Computed values

- interstitial O near the SiO2/4H-SiC interfaces on both polar faces, interface 1 of SiO2 on Si-face 4H-SiC (0001), 7.2 Å into the 4H-SiC, coordinated by 1 C and 2 Si in charge state +2 and by 4 Si in charge state -2: DFT-HSE06 (remark: one site in one model; shallow levels aren't counted; its depth differs with its charge) thermodynamically stable charge state with EF at the 4H-SiC valence band maximum 1 e, q at EF = E_CBM (4H-SiC) -2 e